Simulation summary

compound, space group, system, functional, distance from Ca to P (the 4 nearest P) [Å], stretching force constant between Ca and P (the 4 nearest P) [eV/Å²]
zinc-blende InP, F-43m, "Ca on In's site, charge -1", DFT-HSE06, 2.72, 5.0